Calculated properties

Q: What does GGA-PBEsol give for a (11$\bar{2}$0)-oriented surface of rhombohedral In$_2$NSb (R3m, #160) (3.9 Å slab)?
A: The ionization energy is 4.97 eV.

Task: estimate the GGA-PBEsol result for a (110)-oriented film of boron nitride (BN) (thickness t ≈ 8 Å).
Answer: ionization energy 6.62 eV